Calculated properties

B at the symmetric tilt GB in hcp Ru with boundary plane (11-23) and tilt axis [1-100], 1.21 solute atoms per nm² by r2SCAN (remark: this method missed its lab check) => impurity segregation energy at its preferred segregation site, relative to its preferred site in bulk ruthenium (negative if bound) -2.09 eV